Computed values

Q: What does r2SCAN give for hcp Ru (10-12)[1-210] symmetric tilt grain boundary containing Co (1 solute atom per 0.69 nm²) (remark: not checked against measurements)?
A: The solute energy at the most stable free-surface site on either side of the fracture, relative to substitutional solution in bulk Ru (negative = segregates) is -0.67 eV.